{"formula": "silicon at the coincidence interface joining Cu(111) to bcc Ta(110)", "case": "most stable site, solute coverage 1 per 0.78 nm², surface-cell ratio 14:10, rotation angle 10.2°, Ta strain 3.1% and -2.7%", "xc": "r²SCAN", "remark": "an idealized interface, with no sites tried inside the Ta", "shortest Si-Cu distance from the solute [Å]": 2.42, "shortest Si-Ta distance from the solute [Å]": 2.68, "Bader charge of the Si solute [e]": -0.26, "Voronoi volume of the Si solute [Å³]": 12.7}
{"formula": "Si substituting for Cu at the coincidence interface of Al-terminated θ-CuAl2(001) with TiN(001)", "case": "preferred site, area per solute 0.72 nm², surface cell ratio 1:4, relative rotation 0°, residual TiN strain 0.3% / 0.3%", "xc": "r²SCAN", "remark": "an idealized interface, with no sites tried inside the TiN", "shortest Si-Cu distance from the solute [Å]": 2.37, "shortest Si-Al distance from the solute [Å]": 2.52, "Voronoi volume of the Si solute [Å³]": 13.9}
{"formula": "Si at the coincidence interface of Cu(111) with two sheets of graphene", "case": "most stable site, one solute atom per 0.66 nm², matched at 12:13 surface cells, rotated by 16.1°, graphene strained by -1.5% and -1.5%", "xc": "r²SCAN+rVV10", "remark": "an idealized interface, with no sites tried inside the graphene", "shortest Si-Cu distance from the solute [Å]": 2.49, "shortest Si-C distance from the solute [Å]": 3.36, "Bader charge of the Si solute [e]": 0.03, "Hirshfeld magnetic moment of the Si solute [μB]": 0.00, "Voronoi volume of the Si solute [Å³]": 14.1}